r2SCAN meta-GGA run on KNa2CuF8 (P-1) finished: spacing between the uppermost valence band and the next one of like spin = 0.28 eV